Within rMS-RPBEl, the neutral calcium vacancy (10-fold site) in anti-Ruddlesden–Popper Bi₂Ca₄O (35-atom supercell, referenced to the pure elements) (remark: doubtful: it includes the strain energy of another functional's geometry) is found to have a formation energy of 3.42 eV.
Within HSE06 hybrid DFT, the neutral silicon vacancy in V₃SiC (Pnma) (40-atom supercell, referenced to the pure elements) (remark: doubtful: it includes the strain energy of another functional's geometry) is found to have a formation energy of 3.98 eV.